Computed values

Q: What does r2SCAN meta-GGA give for F at the Σ9 (221)[1-10] symmetric tilt grain boundary in fcc Rh (one solute atom per 0.87 nm²) (remark: not checked against measurements; the host has moments that may be an artifact)?
A: The free-surface segregation energy, ΔE_seg^FS, relative to substitutional solute in bulk Rh, for the lowest-energy site on either fracture surface (negative = segregation favored) is -4.03 eV.